Crystal & Symmetry & Case & Functional & Result \\
\hline
CaIrB & No. 187 & - & LDA & density of electronic states g(E) within roughly 0.2 eV on either side of the Fermi level 0.331 states/eV per atom; mean magnitude of the group velocity on the Fermi surface 5.426 10⁵ m/s \\
Si$_5$C$_3$ & No. 38 & at p = 12 GPa & TM & density of electronic states g(E) within roughly 0.2 eV on either side of the Fermi level 0.269 states/eV per atom \\
ScZnAg$_2$ & No. 99 & lattice fixed to that of ScAuAg$_2$ & HSE06 & density of electronic states g(E) within roughly 0.2 eV on either side of the Fermi level 0.483 states/eV per atom; mean magnitude of the group velocity on the Fermi surface 4.781 10⁵ m/s \\
LuNiF$_6$ & No. 148 & - & PBEsol+SOC & density of electronic states g(E) within roughly 0.2 eV on either side of the Fermi level 0.505 states/eV per atom; maximum local spin moment 0.825 μ_B; magnitude of the largest atomic orbital magnetic moment 0.053 μ_B \\
TaW$_2$C$_2$ & No. 71 & - & r2SCAN+D3(BJ) & density of electronic states g(E) within roughly 0.2 eV on either side of the Fermi level 0.310 states/eV per atom \\
InB4Sb5 & Imm2 & - & HSE06 & density of electronic states g(E) within roughly 0.2 eV on either side of the Fermi level 0.039 states/eV per atom \\
SnCGeSi$_5$ & No. 25 & under +2.25% shear between [001] and [010] & r2SCAN+D3(BJ) & density of electronic states g(E) within roughly 0.2 eV on either side of the Fermi level 0.060 states/eV per atom \\
W$_8$Hg & No. 139 & - & r2SCAN+SOC & density of electronic states g(E) within roughly 0.2 eV on either side of the Fermi level 0.529 states/eV per atom \\
Ta4SnC2P & P-6m2 & - & HSE06 & density of electronic states g(E) within roughly 0.2 eV on either side of the Fermi level 0.320 states/eV per atom; modulus of rigidity (Hill average) 115.8 GPa; Young's modulus E in the Hill approximation 295.1 GPa; second-order elastic constant C$_{11}$ 352.0 GPa; second-order elastic constant C$_{12}$ 113.5 GPa; second-order elastic constant C$_{13}$ 171.2 GPa \\
TaNbAu & No. 129 & lattice fixed to that of TaNbPd & r2SCAN+SOC & density of electronic states g(E) within roughly 0.2 eV on either side of the Fermi level 0.669 states/eV per atom \\
CoZnSb & No. 216 & - & PBEsol & density of electronic states g(E) within roughly 0.2 eV on either side of the Fermi level 0.719 states/eV per atom; mean magnitude of the group velocity on the Fermi surface 5.502 10⁵ m/s; modulus of rigidity (Hill average) 42.32 GPa; Young's modulus E in the Hill approximation 114.0 GPa; second-order elastic constant C$_{11}$ 175.4 GPa; second-order elastic constant C$_{12}$ 98.51 GPa \\
Ag$_2$CdVTe$_4$ & No. 121 & -1% axial strain in the [001] direction & N12 & density of electronic states g(E) within roughly 0.2 eV on either side of the Fermi level 0.385 states/eV per atom; spin polarization ratio near the Fermi energy 97.89 %; maximum local spin moment 1.093 μ_B; ΔE vs. the undeformed cell 0.174 meV per atom; σ$_{uniaxial}$ (tensile > 0) -0.202 GPa \\